Simulation summary

[r²SCAN+rVV10] K4Ce3MnSe8 [R-3m]: total magnetic moment per atom = 0.44 μB/atom
[r²SCAN+U+rVV10] KFe2Br8 [No. 12]: mean Bader atomic volume of potassium = 22.4 Å³, mean Bader atomic volume of iron = 12.3 Å³, mean Bader atomic volume of bromine = 40.9 Å³
[r²SCAN+rVV10] PbO2 [No. 11]: ΔE_hull = 147 meV per atom, atomization energy per atom = 3.82 eV atom⁻¹, crystal density = 7.85 g/cc, E_form (SOC) = -0.799 eV atom⁻¹ [observed: PbO2 (P42/mnm): density 9.4 g/cm³ (298 K); PbO2 (plattnerite, P42/mnm): formation enthalpy -277.4 kJ/mol (298.15 K); PbO2 (rutile, P42/mnm): cohesive energy 3.358 eV per atom]
[r²SCAN] MnPd3Cu2 [No. 65]: closest Pd–Cu contact distance = 2.58 angstrom, closest Mn–Pd contact distance = 2.62 angstrom